Within HISS, regular Si–O bond, near-interface, SiO2 on 4H-SiC polar faces (1.7 Å into the amorphous SiO2 from interface 1, the Si face, (0001), of 4H-SiC against SiO2, total charge 0, reaction: among the atoms of Si-O + HF, a step that breaks F-H and forms Si-F and O-H) (remark: one path at one site in one model; a more direct path may be much lower; not checked against measurements) is found to have an energy of the transition state relative to the neutral site alone and HF in the gas of 1.73 eV.